{"compound": "elementary step CH₃CH(CH₃)NH* + * → CH₃CH(CH₃)N* + H* on NiAl(100) with Al termination", "method": "rev-vdW-DF2", "remark": "not checked against measurements", "energy change of the surface reaction, each species adsorbed on its own [eV]": 0.28}
{"compound": "the reaction SiCl2I* → SiCl2* + I* on Sc/Si-terminated ScSi(010) (axes c < a < b)", "method": "rev-vdW-DF2", "remark": "not checked against measurements", "energy change of the surface reaction, each species adsorbed on its own [eV]": -1.23}
{"compound": "cleavage of COOH* into CO₂* and H* on Al/Cu-terminated η2-CuAl(001) (setting with b shortest and a longest)", "method": "r2SCAN+rVV10//rev-vdW-DF2", "remark": "not checked against measurements", "energy change of the surface reaction, each species adsorbed on its own [eV]": -0.45}
{"compound": "reaction Ni(dmap)2* + H* → Ni(dmap)* + Hdmap* on Ni/Si-terminated NiSi(111)", "system": "Hdmap: 1-dimethylamino-2-propanol, dmap: 1-dimethylamino-2-propoxide", "method": "RPBE//rev-vdW-DF2", "remark": "this method puts whole depositions too far uphill", "energy change of the surface reaction, each species adsorbed on its own [eV]": 0.18}
{"compound": "reaction Si(CH3)(N(CH3)2)* → N(CH3)2* + SiCH3* on W(110)", "method": "optB88-vdW//rev-vdW-DF2", "remark": "not checked against measurements", "energy change of the surface reaction, each species adsorbed on its own [eV]": -0.49}
{"compound": "surface reaction CH₃OH* → CH₃O* + H* over Ir(111) in the presence of 1.9 adsorbed acac groups per nm²", "system": "1.61 nm² cell, acac: acetylacetonate", "method": "rev-vdW-DF2", "remark": "not checked against measurements", "energy change of the surface reaction, each species adsorbed on its own [eV]": 0.12}
{"compound": "amorphous Si3N4 with 4.3 NH2 and 4.3 NH per nm²", "system": "etch step (*N)2(*NH)Si(NH2) + HF(g) + NH3(g) → (*N)(*NH)SiF(NH2) + *NH + NH3(g) (HF breaking the Si-N back bond (to *N), with NH3 as the proton's relay), at the Si that starts bonded to N at 1.71, N at 1.71, N at 1.81 and N at 1.85 Å, whose 1.81 Å bond breaks, 1.16 nm² cell", "method": "r2SCAN+rVV10", "remark": "not checked against measurements; one patch of a glass that a learned potential made; one site of one small amorphous model; the surface is metastable, as it has a lower form", "reaction energy from separated reactants to separated products at the most favorable site found [eV]": -2.32}
{"compound": "dissociation of adsorbed SiCl₃CH₃ into adsorbed CH₃ and SiCl₃ on the Si-terminated Mo₅Si₃(110) surface", "method": "r2SCAN+rVV10//rev-vdW-DF2", "remark": "not checked against measurements", "energy change of the surface reaction, each species adsorbed on its own [eV]": -0.60}
{"compound": "hydroxylated monoclinic HfO₂(1̄11) surface bearing 2.3 terminal OH and 2.3 bridging OH per nm²", "system": "reaction O-H* + O-GaMe2* → (O)2GaMe* + CH4 (later ligand exchange; following O-H* + GaMe3 → O-GaMe2* + CH4; the grafted Ga is bonded to one O and one OH of the surface), computational cell spanning 1.31 nm^2", "method": "RPBE//r2SCAN+rVV10", "remark": "not checked against measurements", "reaction energy to the separated products [eV]": 0.01, "reaction energy to the adsorbed products, before desorption [eV]": 0.14, "gaseous product desorption energy [eV]": -0.13}
{"compound": "BPSG dielectric containing three boron and two phosphorus atoms per 14 silicon atoms (represented by Si₂₈B₆P₄O₇₅)", "system": "reaction P=O + HCl → P(Cl)-OH of one molecule with one P=O bond, reaction at one representative 1.45 Å bond, the attacked phosphorus lying 1.45, 1.56, 1.56 and 1.58 Å from its four bonded O atoms, the double-bonded oxygen joined to 1 P", "method": "PBE0-D3(BJ) on r2SCAN+rVV10 geometries", "remark": "the same calculation in r2SCAN+rVV10 missed its lab check on reaction energies; the glass is a bond-switching model; includes a lasting rearrangement of the glass", "energy change on reaction, starting from the free gas and the gas-free glass (negative when favoured) [eV]": 0.64}
{"compound": "Ge(111) with a single hydrogen atom chemisorbed on each first-layer germanium atom", "system": "etch step (*Ge)Ge(OH)3 + HF(g) → *GeH + GeF(OH)3(g) (HF breaking the last Ge-Ge back bond; once the site has reacted with 2 H2O), lateral cell size: 1.25 nm²", "method": "r2SCAN+rVV10", "remark": "not checked against measurements; may include the relief of strain in an etched pit", "reaction energy ΔEr (free reactants → free products) [eV]": -0.26, "energy of the adsorbed products relative to the separated reactants [eV]": -0.73, "desorption energy of the gas-phase product [eV]": 0.48}
{"compound": "formation of SiHCl₂* and Cl* from SiHCl₃* on the Co/Si-terminated CoSi(100) slab at an initial coverage of 13.7 Si* per nm²", "system": "periodic surface cell of 1.17 square nanometres", "method": "rev-vdW-DF2", "remark": "not checked against measurements", "energy change of the surface reaction, each species adsorbed on its own [eV]": -1.07}
{"compound": "Cl loss from SiCl₂F₂* to give SiClF₂* and Cl* on the Si-terminated (210) facet of HfSi (axis convention b < c < a)", "method": "optB88-vdW//rev-vdW-DF2", "remark": "not checked against measurements", "energy change of the surface reaction, each species adsorbed on its own [eV]": -1.81}
{"compound": "LiF(100)", "system": "ligand transfer F* + HI → I* + HF, which hands I to a top Li atom (originally bonded to 5 F), in-plane supercell area: 1.18 nm2", "method": "HSE06-D3(BJ)//r2SCAN+rVV10", "remark": "not checked against measurements; the ligand ends on another atom", "reaction energy ΔE = E(separated products) − E(separated reactants) [eV]": 0.12}
{"compound": "surface reaction CHCHCCC_ads → C₂H₂_ads + CCC_ads at the Co/Si-terminated (110) surface of CoSi₂", "method": "optB88-vdW//rev-vdW-DF2", "remark": "not checked against measurements", "energy change of the surface reaction, each species adsorbed on its own [eV]": 1.10}
{"compound": "organosilicate glass (SiCOH) with 25% of the bridging O atoms replaced by CH₂ (Si₃₂C₁₆O₄₈H₃₂ supercell)", "system": "reaction Si-O + H2S → Si-SH + H-O of one molecule with one Si-O bond, site selected for a low-energy activated complex, Si–O distance 1.64 Å, first shell of 3 O and 1 C for the attacked Si and 2 Si for the leaving O, Si–O–Si = 135°", "method": "r2SCAN+rVV10", "remark": "this method missed its lab check on reaction energies; the glass is a bond-switching model", "energy change on reaction, starting from the free gas and the gas-free glass (negative when favoured) [eV]": 0.68}